Computed values

Formula; System; Functional; Remark; Isotropic ²⁹Si hyperfine coupling a [MHz]; Axial ²⁹Si hyperfine coupling b (A∥ = a + 2b) [MHz]
4H-SiC; rhenium substitutional on silicon (Re_{Si}), 4H polytype, charge +2, spin 1/2, on the quasi-cubic site of Si, about C1 symmetry, nucleus: Si with 4 C at 1.86 to 1.93 Å, 3.11 Å from the atom with the most spin; PBEsol on HSE06 geometries; the isotropic part lacks core polarization; -32.4; -2.69
Si; platinum substitutional neighboring a sulfur substitutional (Pt_{Si}–S_{Si}), charge 0, spin 1, about C3v symmetry, nucleus: Si with 4 Si at 2.35 to 2.36 Å, 6.05 Å from the atom with the most spin, mean of 3 alike; HSE06 hybrid DFT; "the ground state is unsure; sensitive to the k-mesh; rough, as it's sensitive to the k-mesh; the isotropic part lacks core polarization"; -5.15; -0.88